Compound & Space group & Functional & Remark & Excess enthalpy over a mechanical mixture of Pmmn ScOCl and Pmmn VOCl [meV atom⁻¹] \\
\hline
ScV$_{3}$O$_{4}$Cl$_{4}$ & #42 & HSE06+D3(BJ) & doubtful: it includes the strain energy of another functional's geometry & 6.179 \\